DFT results

formula	case	functional	remark	formation energy of the 0 charge state from the as-built neutral site [eV]	formation energy of the -1 charge state from the as-built neutral site [eV]	formation energy of the -2 charge state from the as-built neutral site [eV]
a regular Si atom (as a self-trapping site) near the interface of amorphous HfO2 on amorphous SiO2	2.2 Å into the amorphous SiO2 from interface 1, at a site bonded to 4 O, Fermi level at the VBM of amorphous HfO2	DFT-HSE06	one site in one model; not checked against measurements	0.00	5.77	11.08